Task: estimate the r2SCAN+rVV10 result for CuInSe2 (110) [I-42d] covered by GaAs (110) [F-43m] (remark: this method missed its lab check).
Answer: conduction band discontinuity ΔE_c (positive if higher in GaAs) 0.78 eV

Task: estimate the r2SCAN+rVV10 result for Gd3GaO6 (110) [Cmc21]/KHoS2 (0001) [R-3m].
Answer: interface separation energy 0.75 J/m^2, smallest cross-interface atomic separation 2.49 Å and potential step due to the interface dipole 1.56 eV

Q: What does r²SCAN give for largely disordered Al3Ca on amorphous HfO2 (remark: a learned potential made the glass)?
A: The work function of the separated electrode is 3.087 eV and the ideal work of separation with unrelaxed surfaces is 2.300 J/m^2.

Task: estimate the r2SCAN+rVV10 result for In (101) on N-ended Ta2N (0001).
Answer: work of interfacial separation per unit area 1.18 J/m^2, work of adhesion (limited to the metal's work of cohesion) 1.03 J/m^2, wetting angle 0 deg and interfacial spacing d 2.10 Å